Computed values

crystal, symmetry, functional, formation energy from the elements [eV/atom], measured
V5Ge3, I4/mcm, "PET-OMat (a learned potential that was trained on PBE), at its own relaxed structure and not DFT's", -0.37, "formation enthalpy -331.8 kJ/mol, or -0.4299 eV/atom (tetragonal, 298 K)"